DFT results

crystal	space group	theory	result
orthorhombic InBa6Ge2	Immm	r²SCAN	mean atomic volume 43.2 Å³ per atom
hexagonal In3NiMg3Ge2	P-62m	r²SCAN	ε_2 at 0.5 eV excluding the intraband (Drude) term 11; ε_2 at 0.75 eV excluding the intraband (Drude) term 20; ε_2 at 1 eV excluding the intraband (Drude) term 41; ε_2 at 1.25 eV excluding the intraband (Drude) term 30; ε_2 at 1.5 eV excluding the intraband (Drude) term 49; ε_2 at 2 eV excluding the intraband (Drude) term 36
Sr3Ir4In4	I-43m	r²SCAN	calculated band gap with SOC 0.00 eV
tetragonal PtNiFeV	I-4m2	r²SCAN	D(E_F) 0.76 per eV per atom
chlorothionite (K2CuSO4Cl2)	-	r²SCAN	m_h* along b 1.0 m0; hole effective mass along the a axis 20 m0
triclinic FeSnB2O6	P-1	r2SCAN+U	EFG tensor eigenvalue V_zz for Fe 19.7 ×10²¹ V/m²; (V_xx − V_yy)/V_zz at the Fe site 0.04; EFG tensor eigenvalue V_zz for Sn -2.56 ×10²¹ V/m²; (V_xx − V_yy)/V_zz at the Sn site 0.29; EFG tensor eigenvalue V_zz for B 2.78 ×10²¹ V/m²; (V_xx − V_yy)/V_zz at the B site 0.02
C28H12F4I2N2	P-1	r2SCAN+rVV10	electron effective mass 9.30 m0
monoclinic ZrAgRbSe3	P21/m	r2SCAN+rVV10	electron effective mass 0.83 m0
monoclinic PuPbLi2Se4	P2/m	r²SCAN	closest Li–Se contact distance 2.80 angstrom; closest Pu–Se contact distance 2.80 angstrom; closest Pb–Se contact distance 3.01 angstrom
hexagonal TbHSe	P-6m2	r²SCAN	mean Bader charge on terbium atoms 1.83 e; mean Bader charge on hydrogen atoms -0.61 e; mean Bader charge on selenium atoms -1.22 e
trigonal Hf4CP2N	P-3m1	r²SCAN	absolute value of eQV_zz/h at the nitrogen nucleus 0.161 MHz; highest N NQR frequency 0.121 MHz
tetragonal NbTlRb2S4	I-4	r2SCAN+rVV10	E_form -1.15 eV atom⁻¹
monoclinic ScCuTlF6	C2	r2SCAN+U	closest Cu–F contact distance 1.93 angstrom; closest Sc–F contact distance 1.97 angstrom; closest Tl–F contact distance 2.73 angstrom
Cs2RbSiF7	Cmmm	r²SCAN	energy offset between the first and second valence bands 0.01 eV
cubic NbTaBa2O6	Fm-3m	r²SCAN	E_form -3.14 eV atom⁻¹
orthorhombic Au10LaCa	Pmmm	r²SCAN	Fermi-level DOS including spin-orbit effects 0.42 per eV per atom